Q: What does r2SCAN+rVV10 give for PaHo2K2S6 (C2/m)?
A: The effective mass of electrons at an angle of 9° to [10−1] is 1.2 m_e, the electron effective mass along the b axis is 1.4 m_e and the effective mass of electrons at an angle of 3° to [101] is 1.5 m_e.

Q: What does r2SCAN+rVV10 give for AmFrI3 (Cmcm)?
A: The electron m* (∥ a) is 0.24 m_e, the electron effective mass along the b axis is 0.81 m_e and the electron effective mass along c is 2.0 m_e.

Task: estimate the DFT (r2SCAN) result for BaI2·2H2O (C2/c).
Answer: electron effective mass at 4° from the normal to the bc plane 0.34 m_e and electron effective mass perpendicular to that direction 0.30 m_e

Task: estimate the r2SCAN+rVV10 result for C17H10N4O5 (C2/c).
Answer: electron m* at 3° relative to the c axis 1.7 m_e, electron effective mass at 3° from the normal to the bc plane 46 m_e and electron effective mass along the b axis 48 m_e